Simulation summary

Co5Fe5V2Y (space group Imm2) was studied in DFT (r2SCAN), where its site moments (Y) equals -0.26 μB.
Within r2SCAN+rVV10, ULaRb2Te4 (space group P2/m) is found to have a nearest neighbours (U–Te) of 3.20 Å, a nearest neighbours (La–Te) of 3.24 Å and a nearest neighbours (Rb–Te) of 3.63 Å.
Within DFT (r2SCAN), UOSe (uranium oxide selenide) (space group P4/nmm) is found to have a magnetisation of 0.43 T and a spin polarisation at Fermi level of 100 %.
CuPtTa (space group Imm2) was studied in DFT (r2SCAN), where its quadrupole coupling size (Cu) equals 6.00 MHz and its highest NQR line (Cu) equals 3.19 MHz.